Computed values

Compound  System  Theory  Remark  Result
reaction AlCpCl2* → AlCl2* + (Cp)* on Al-terminated θ-CuAl2(001)  -  harmonic transition-state theory on r2SCAN+rVV10//rev-vdW-DF2  the same calculation in rev-vdW-DF2 missed its lab check on barriers  log10 of the forward rate constant in s⁻¹ (200 °C) 8.0; log10 of the forward rate constant in s⁻¹ (300 °C) 8.5; log10 of the forward rate constant in s⁻¹ (400 °C) 8.9; log10 of the backward rate constant in s⁻¹ (300 °C, per site at unit coverages) 7.7; log10 of the reaction probability per collision from the gas (300 °C) 0.0
splitting of chemisorbed CHOH into adsorbed COH and a hydrogen adatom on Si-terminated Mo5Si3(110)  -  harmonic transition-state theory on rev-vdW-DF2  this method missed its lab check on barriers  log10 of the forward rate constant in s⁻¹ (200 °C) 10.1; log10 of the forward rate constant in s⁻¹ (300 °C) 10.8; log10 of the forward rate constant in s⁻¹ (400 °C) 11.3; log10 of the backward rate constant in s⁻¹ (300 °C, per site at unit coverages) 4.7
cyclo[CH(O)CH2CH2CHCHCH2CH2CH]* + O* → cyclo[CCH2CH2CHCH(O)CH2CH2CH]* + OH* on Ir(211)  -  harmonic transition-state theory on RPBE//rev-vdW-DF2  a lower path, on which other bonds change too, may exist  log10 of the forward rate constant in s⁻¹ (200 °C, per site at unit coverages) -2.4; log10 of the forward rate constant in s⁻¹ (300 °C, per site at unit coverages) 0.5; log10 of the forward rate constant in s⁻¹ (400 °C, per site at unit coverages) 2.6; log10 of the backward rate constant in s⁻¹ (300 °C, per site at unit coverages) -2.8
reaction Mo((CH3)3CN)2(N(CH3)2)2* → Mo(CH3C(CH2)(CH3)N)((CH3)3CN)(N(CH3)2)2* + H* on Mo(110) precovered with 2.3 (CH3)3CN per nm²  1.75 nm² cell  harmonic transition-state theory on r2SCAN+rVV10//rev-vdW-DF2  the same calculation in rev-vdW-DF2 missed its lab check on clean surfaces' barriers; may be too fast, as any rise to the separated fragments isn't counted  log10 of the forward rate constant in s⁻¹ (200 °C) 8.0; log10 of the forward rate constant in s⁻¹ (300 °C) 8.9; log10 of the forward rate constant in s⁻¹ (400 °C) 9.6; log10 of the reaction probability per collision from the gas (300 °C, if the layer doesn't block it) 0.0
bond-breaking step that turns adsorbed CH3CNCH2 into adsorbed CH3CNCH plus hydrogen adatom on Al/Ir-terminated IrAl(110)  -  harmonic transition-state theory on rev-vdW-DF2  this method missed its lab check on barriers  log10 of the forward rate constant in s⁻¹ (200 °C) 10.2; log10 of the forward rate constant in s⁻¹ (300 °C) 10.8; log10 of the forward rate constant in s⁻¹ (400 °C) 11.3; log10 of the backward rate constant in s⁻¹ (300 °C, per site at unit coverages) 4.6
reaction Al(Me-amd)(C2H5)* → Al(C2H5)* + Me-amd* on Al-terminated RuAl(100)  Me-amd: N,N'-dimethylacetamidinate  harmonic transition-state theory on RPBE//rev-vdW-DF2  -  log10 of the forward rate constant in s⁻¹ (200 °C) 9.0; log10 of the forward rate constant in s⁻¹ (300 °C) 9.9; log10 of the forward rate constant in s⁻¹ (400 °C) 10.6; log10 of the backward rate constant in s⁻¹ (300 °C, per site at unit coverages) 9.0
CH2NH2* dissociation to CH2* and NH2* on the silicon-terminated (021) surface of C49-phase TiSi2 (a < c < b setting)  -  harmonic transition-state theory on optB88-vdW//rev-vdW-DF2  the same calculation in rev-vdW-DF2 missed its lab check on barriers  log10 of the forward rate constant in s⁻¹ (200 °C) -1.7; log10 of the forward rate constant in s⁻¹ (300 °C) 0.9; log10 of the forward rate constant in s⁻¹ (400 °C) 2.8; log10 of the backward rate constant in s⁻¹ (300 °C, per site at unit coverages) -7.5
reaction SiCl* + H* → HCl* + Si* on Si-terminated TiSi(210) (axes b < c < a)  -  harmonic transition-state theory on rev-vdW-DF2  this method missed its lab check on barriers; only an estimate, as no saddle converged  log10 of the forward rate constant in s⁻¹ (200 °C, per site at unit coverages) -2.4; log10 of the forward rate constant in s⁻¹ (300 °C, per site at unit coverages) 0.3; log10 of the forward rate constant in s⁻¹ (400 °C, per site at unit coverages) 2.2; log10 of the backward rate constant in s⁻¹ (300 °C, per site at unit coverages) 7.8
H transfer from adsorbed cyclo[CH2CH2CHCHCH] to the W(110) surface to form adsorbed cyclopentadiene  -  harmonic transition-state theory on r2SCAN+rVV10//rev-vdW-DF2  the same calculation in rev-vdW-DF2 missed its lab check on barriers  log10 of the forward rate constant in s⁻¹ (200 °C) 12.0; log10 of the forward rate constant in s⁻¹ (300 °C) 12.2; log10 of the forward rate constant in s⁻¹ (400 °C) 12.3; log10 of the backward rate constant in s⁻¹ (300 °C, per site at unit coverages) 5.3
bond scission of adsorbed Al(CH3)3Br that gives Al(CH3)2Br* and CH3* on the Al-terminated (110) surface of Al3Ti  -  harmonic transition-state theory on rev-vdW-DF2  this method missed its lab check on barriers; only an estimate, as no saddle converged; further bonds break past the saddle  log10 of the forward rate constant in s⁻¹ (200 °C) 9.1; log10 of the forward rate constant in s⁻¹ (300 °C) 9.7; log10 of the forward rate constant in s⁻¹ (400 °C) 10.2
NiSi(010) surface step SiFI(ad) → SiF(ad) + I(ad) (Ni/Si-terminated, cell edges b < a < c)  -  harmonic transition-state theory on optB88-vdW//rev-vdW-DF2  the same calculation in rev-vdW-DF2 missed its lab check on barriers  log10 of the forward rate constant in s⁻¹ (200 °C) 10.3; log10 of the forward rate constant in s⁻¹ (300 °C) 10.7; log10 of the forward rate constant in s⁻¹ (400 °C) 11.1; log10 of the backward rate constant in s⁻¹ (300 °C, per site at unit coverages) 7.9
reaction TaBr* + H* → Ta* + HBr* on Al-terminated Al3Ta(110)  -  harmonic transition-state theory on RPBE//rev-vdW-DF2  a lower minimum lies just before the saddle  log10 of the forward rate constant in s⁻¹ (200 °C, per site at unit coverages) -8.4; log10 of the forward rate constant in s⁻¹ (300 °C, per site at unit coverages) -4.6; log10 of the forward rate constant in s⁻¹ (400 °C, per site at unit coverages) -2.0
dissociation of adsorbed CH3CHCH2 into adsorbed CH2CHCH2 and an adsorbed H atom on Si-terminated MnP-type RhSi(011) (axes b < a < c)  -  harmonic transition-state theory on rev-vdW-DF2  this method missed its lab check on barriers  log10 of the forward rate constant in s⁻¹ (200 °C) 8.3; log10 of the forward rate constant in s⁻¹ (300 °C) 9.3; log10 of the forward rate constant in s⁻¹ (400 °C) 9.9; log10 of the backward rate constant in s⁻¹ (300 °C, per site at unit coverages) 8.2; log10 of the reaction probability per collision from the gas (300 °C) -0.8
splitting of chemisorbed SiCl3I into adsorbed SiCl3 and an iodine adatom on Si-terminated CoSi2(111)  -  harmonic transition-state theory on rev-vdW-DF2  this method missed its lab check on barriers  log10 of the forward rate constant in s⁻¹ (200 °C) 7.7; log10 of the forward rate constant in s⁻¹ (300 °C) 8.6; log10 of the forward rate constant in s⁻¹ (400 °C) 9.2; log10 of the backward rate constant in s⁻¹ (300 °C, per site at unit coverages) -3.7; log10 of the reaction probability per collision from the gas (300 °C) -4.3
CHOH(a) → HCO(a) + H(a) on the Rh(111) facet  -  harmonic transition-state theory on optB88-vdW//rev-vdW-DF2  the same calculation in rev-vdW-DF2 missed its lab check on barriers  log10 of the forward rate constant in s⁻¹ (200 °C) 9.6; log10 of the forward rate constant in s⁻¹ (300 °C) 10.3; log10 of the forward rate constant in s⁻¹ (400 °C) 10.7; log10 of the backward rate constant in s⁻¹ (300 °C, per site at unit coverages) 5.4
Al(CH2CHCH2)Cl(ads) → AlCl(ads) + CH2CHCH2(ads) on mixed-terminated (Al/Ni) NiAl(110)  -  harmonic transition-state theory on rev-vdW-DF2  this method missed its lab check on barriers; the saddle has no imaginary mode on a rigid slab  log10 of the forward rate constant in s⁻¹ (200 °C) 8.1; log10 of the forward rate constant in s⁻¹ (300 °C) 8.7; log10 of the forward rate constant in s⁻¹ (400 °C) 9.2; log10 of the backward rate constant in s⁻¹ (300 °C, per site at unit coverages) 10.9
the reaction Al(CH3CH(CH2)CH3)* → Al* + CH3CH(CH2)CH3* on Al/Rh-terminated RhAl(110)  -  harmonic transition-state theory on RPBE//rev-vdW-DF2  -  log10 of the forward rate constant in s⁻¹ (200 °C) -7.1; log10 of the forward rate constant in s⁻¹ (300 °C) -3.8; log10 of the forward rate constant in s⁻¹ (400 °C) -1.4; log10 of the backward rate constant in s⁻¹ (300 °C, per site at unit coverages) 7.7
reaction cyclo[C(CH3)(SiCl2)CHCHCHCH]* → (MeCp)* + SiCl2* on Si-terminated ZrSi2(021) (axes c < a < b)  -  harmonic transition-state theory on RPBE//rev-vdW-DF2  -  log10 of the forward rate constant in s⁻¹ (200 °C) 7.1; log10 of the forward rate constant in s⁻¹ (300 °C) 8.2; log10 of the forward rate constant in s⁻¹ (400 °C) 9.0; log10 of the backward rate constant in s⁻¹ (300 °C, per site at unit coverages) -0.5
CH3N(CH3)CHCN(CH3)CH3* + O* → CH3N(CH2)CHCN(CH3)CH3* + OH* on Co(0001)  -  harmonic transition-state theory on r2SCAN+rVV10//rev-vdW-DF2  the same calculation in rev-vdW-DF2 missed its lab check on barriers  log10 of the forward rate constant in s⁻¹ (200 °C, per site at unit coverages) 1.8; log10 of the forward rate constant in s⁻¹ (300 °C, per site at unit coverages) 3.7; log10 of the forward rate constant in s⁻¹ (400 °C, per site at unit coverages) 5.1; log10 of the backward rate constant in s⁻¹ (300 °C, per site at unit coverages) 2.9
reaction RuCp(CO)* → Ru(Cp)* + CO* on Ru(10-11)  -  harmonic transition-state theory on rev-vdW-DF2  this method missed its lab check on barriers  log10 of the forward rate constant in s⁻¹ (200 °C) 8.3; log10 of the forward rate constant in s⁻¹ (300 °C) 9.2; log10 of the forward rate constant in s⁻¹ (400 °C) 9.8; log10 of the backward rate constant in s⁻¹ (300 °C, per site at unit coverages) 7.7
step Ti(CH3C(CH3)O)* → Ti* + CH3C(CH3)O* on the N/Ti-terminated TiN(100) surface  -  harmonic transition-state theory on r2SCAN+rVV10//rev-vdW-DF2  the same calculation in rev-vdW-DF2 missed its lab check on barriers  log10 of the forward rate constant in s⁻¹ (200 °C) -7.1; log10 of the forward rate constant in s⁻¹ (300 °C) -3.4; log10 of the forward rate constant in s⁻¹ (400 °C) -0.8; log10 of the backward rate constant in s⁻¹ (300 °C, per site at unit coverages) 11.6
reaction Si(CH3)(OCH(CH2N(CH3)2)(CH3))* → SiOCH(CH2N(CH3)2)(CH3)* + CH3* on Cu(111)  -  harmonic transition-state theory on RPBE//rev-vdW-DF2  -  log10 of the forward rate constant in s⁻¹ (200 °C) -2.2; log10 of the forward rate constant in s⁻¹ (300 °C) 0.4; log10 of the forward rate constant in s⁻¹ (400 °C) 2.3; log10 of the backward rate constant in s⁻¹ (300 °C, per site at unit coverages) 9.7
bond scission in CH2CC* to give CH2C* and C* on a β-Mo2N(001) slab terminated by Mo and N atoms  -  harmonic transition-state theory on RPBE//rev-vdW-DF2  the program warned about an electronic state  log10 of the forward rate constant in s⁻¹ (200 °C) -2.1; log10 of the forward rate constant in s⁻¹ (300 °C) 0.8; log10 of the forward rate constant in s⁻¹ (400 °C) 2.8
CH3(a) → CH2(a) + H(a) on the Ni(111) facet  -  harmonic transition-state theory on optB88-vdW//rev-vdW-DF2  the same calculation in rev-vdW-DF2 missed its lab check on barriers  log10 of the forward rate constant in s⁻¹ (200 °C) 7.1; log10 of the forward rate constant in s⁻¹ (300 °C) 8.2; log10 of the forward rate constant in s⁻¹ (400 °C) 9.0; log10 of the backward rate constant in s⁻¹ (300 °C, per site at unit coverages) 8.0
splitting of chemisorbed COH into adsorbed CO and a hydrogen adatom on Si-terminated NiSi2(111)  -  harmonic transition-state theory on rev-vdW-DF2  this method missed its lab check on barriers  log10 of the forward rate constant in s⁻¹ (200 °C) 8.9; log10 of the forward rate constant in s⁻¹ (300 °C) 9.6; log10 of the forward rate constant in s⁻¹ (400 °C) 10.1; log10 of the backward rate constant in s⁻¹ (300 °C, per site at unit coverages) 1.8
surface reaction SiCl2* → SiCl* + Cl* on the Si-terminated IrSi(011) surface (axes b < a < c)  -  harmonic transition-state theory on RPBE//rev-vdW-DF2  -  log10 of the forward rate constant in s⁻¹ (200 °C) 9.9; log10 of the forward rate constant in s⁻¹ (300 °C) 10.4; log10 of the forward rate constant in s⁻¹ (400 °C) 10.8; log10 of the backward rate constant in s⁻¹ (300 °C, per site at unit coverages) 8.0; log10 of the reaction probability per collision from the gas (300 °C) 0.0
reaction ScCp3* → Sc(cyclo[CCHCHCHCH])Cp2* + H* on Al/Sc-terminated Al3Sc(111)  -  harmonic transition-state theory on RPBE//rev-vdW-DF2  a lower path, on which other bonds change too, may exist  log10 of the forward rate constant in s⁻¹ (200 °C) 2.7; log10 of the forward rate constant in s⁻¹ (300 °C) 4.5; log10 of the forward rate constant in s⁻¹ (400 °C) 5.8; log10 of the reaction probability per collision from the gas (300 °C) -11.6
the reaction NH* + O* → OH* + N* on Si-terminated hexagonal MoSi2(10-11)  -  harmonic transition-state theory on r2SCAN+rVV10//rev-vdW-DF2  the same calculation in rev-vdW-DF2 missed its lab check on barriers  log10 of the forward rate constant in s⁻¹ (200 °C, per site at unit coverages) 3.7; log10 of the forward rate constant in s⁻¹ (300 °C, per site at unit coverages) 5.4; log10 of the forward rate constant in s⁻¹ (400 °C, per site at unit coverages) 6.6; log10 of the backward rate constant in s⁻¹ (300 °C, per site at unit coverages) 12.8
SiH2F2_ads → SiHF2_ads + H_ads step on the Ru/Si-terminated surface of CsCl-type RuSi(110)  -  harmonic transition-state theory on RPBE//rev-vdW-DF2  it probably has a faster way to split  log10 of the forward rate constant in s⁻¹ (200 °C) 9.7; log10 of the forward rate constant in s⁻¹ (300 °C) 10.4; log10 of the forward rate constant in s⁻¹ (400 °C) 10.9; log10 of the backward rate constant in s⁻¹ (300 °C, per site at unit coverages) 10.1; log10 of the reaction probability per collision from the gas (300 °C) 0.0
splitting of chemisorbed SiHF2 into adsorbed SiHF and a fluorine adatom on Si-terminated Mo3Si(110)  -  harmonic transition-state theory on rev-vdW-DF2  this method missed its lab check on barriers  log10 of the forward rate constant in s⁻¹ (200 °C) 7.7; log10 of the forward rate constant in s⁻¹ (300 °C) 8.6; log10 of the forward rate constant in s⁻¹ (400 °C) 9.2; log10 of the backward rate constant in s⁻¹ (300 °C, per site at unit coverages) 10.2
reaction SiCl* + H* → HCl* + Si* on Co/Si-terminated CoSi(100) precovered with 16.2 Si per nm²  1.17 nm² cell  harmonic transition-state theory on r2SCAN+rVV10//rev-vdW-DF2  the same calculation in rev-vdW-DF2 missed its lab check on clean surfaces' barriers; the surface itself rearranges; the layer rearranges into a lower form than its reference; an adsorbed state may be short-lived; the barrier may be far too high, as the path may not begin at the reactant's lowest pose; the layer is metastable; the slab's lower magnetic state isn't used  log10 of the forward rate constant in s⁻¹ (200 °C, per site at unit coverages) -16.5; log10 of the forward rate constant in s⁻¹ (300 °C, per site at unit coverages) -11.3; log10 of the forward rate constant in s⁻¹ (400 °C, per site at unit coverages) -7.6
splitting of chemisorbed SiCl2CH3 into adsorbed SiClCH3 and a chlorine adatom on Si-terminated NbSi2(10-12)  -  harmonic transition-state theory on rev-vdW-DF2  this method missed its lab check on barriers  log10 of the forward rate constant in s⁻¹ (200 °C) 11.0; log10 of the forward rate constant in s⁻¹ (300 °C) 11.2; log10 of the forward rate constant in s⁻¹ (400 °C) 11.4; log10 of the backward rate constant in s⁻¹ (300 °C, per site at unit coverages) 7.8